Q: What does r2SCAN give for In3Ag2Mg4 (P-1)?
A: The modulus of rigidity (G) is 15.8 GPa, the E-modulus is 43.2 GPa, the negative ratio of transverse to axial strain is 0.37, the D_calc is 5.82 g cm⁻³, the bulk modulus is 55.3 GPa and the universal anisotropy is 0.33.

Q: What does r2SCAN give for YRhZn (Pnma)?
A: The modulus of rigidity (G) is 31.3 GPa, the E-modulus is 85.6 GPa, the negative ratio of transverse to axial strain is 0.37, the D_calc is 7.62 g cm⁻³, the bulk modulus is 109 GPa and the universal anisotropy is 0.76.

Q: What does r²SCAN+rVV10 give for Cd3Gd2Ba4S10 (Cmc21)?
A: The modulus of rigidity (G) is 24.6 GPa, the E-modulus is 63.6 GPa, the negative ratio of transverse to axial strain is 0.30, the D_calc is 5.07 g cm⁻³, the bulk modulus is 51.3 GPa and the universal anisotropy is 0.36.

Q: What does r2SCAN give for Ir3NbY2 (P63/mmc)?
A: The modulus of rigidity (G) is 66.6 GPa, the E-modulus is 178 GPa, the negative ratio of transverse to axial strain is 0.34, the D_calc is 12.5 g cm⁻³, the bulk modulus is 184 GPa and the universal anisotropy is 1.0.

Task: estimate the r2SCAN result for Ni2AlSi2 (P-3m1).
Answer: modulus of rigidity (G) 63.7 GPa, E-modulus 170 GPa, negative ratio of transverse to axial strain 0.33, D_calc 5.32 g cm⁻³, bulk modulus 170 GPa and universal anisotropy 1.1

Q: What does r2SCAN give for Ag5SeF2 (Cm)?
A: The modulus of rigidity (G) is 10.6 GPa, the E-modulus is 30.3 GPa, the negative ratio of transverse to axial strain is 0.42, the D_calc is 8.04 g cm⁻³, the bulk modulus is 65.0 GPa and the universal anisotropy is 2.0.

Task: estimate the r2SCAN result for Ir4FeY2P3 (P-4m2).
Answer: modulus of rigidity (G) 88.9 GPa, E-modulus 233 GPa, negative ratio of transverse to axial strain 0.31, D_calc 11.3 g cm⁻³, bulk modulus 203 GPa and universal anisotropy 0.06

Q: What does r2SCAN give for InAu5La (I-4m2)?
A: The modulus of rigidity (G) is 26.8 GPa, the E-modulus is 74.5 GPa, the negative ratio of transverse to axial strain is 0.39, the D_calc is 14.3 g cm⁻³, the bulk modulus is 113 GPa and the universal anisotropy is 0.78.

Q: What does r2SCAN give for InCoMg4 (Immm)?
A: The modulus of rigidity (G) is 25.3 GPa, the E-modulus is 64.6 GPa, the negative ratio of transverse to axial strain is 0.28, the D_calc is 3.69 g cm⁻³, the bulk modulus is 48.0 GPa and the universal anisotropy is 1.4.

Q: What does r²SCAN+rVV10 give for MnC6N2H4Br2 (P21)?
A: The modulus of rigidity (G) is 6.4 GPa, the E-modulus is 16.6 GPa, the negative ratio of transverse to axial strain is 0.31, the D_calc is 2.42 g cm⁻³, the bulk modulus is 11.4 GPa and the universal anisotropy is 6.5.

Task: estimate the r2SCAN result for CuPdCaGe2 (I-4m2).
Answer: modulus of rigidity (G) 35.4 GPa, E-modulus 94.2 GPa, negative ratio of transverse to axial strain 0.33, D_calc 6.53 g cm⁻³, bulk modulus 91.7 GPa and universal anisotropy 0.33

Task: estimate the r2SCAN result for strontium fluorosilicate (SrSiF6) (Fm-3m).
Answer: modulus of rigidity (G) 22.1 GPa, E-modulus 58.8 GPa, negative ratio of transverse to axial strain 0.33, D_calc 2.77 g cm⁻³, bulk modulus 58.3 GPa and universal anisotropy 9.1